First-principles data

| compound | space group | method | energy of mixing from SrHfO3 and SrZrO3 in the Imma structure [meV/atom] |
|---|---|---|---|
| Sr<sub>2</sub>HfZrO<sub>6</sub> (strontium hafnium zirconium oxide) | #12 | DFT-PBE | -0.055 |